DFT results

double perovskite IrLuBa₂O₆, substitutional Pt impurity at the Ir site (Pt_Ir), sublattice concentration 1/4; vdW-DF-C09; DOS within ~0.4 eV of EF 0.401 states/eV per atom; spin polarisation near the Fermi level -16.73 %; net magnetic moment of the simulation cell (spin only) 5.444 Bohr magnetons; maximum site-projected spin moment 0.889 Bohr magnetons
W₃Nb₂Ta (110) surface in P4/mmm, film thickness 4.5 Å; DFT-r2SCAN; E_vac − EF 4.56 eV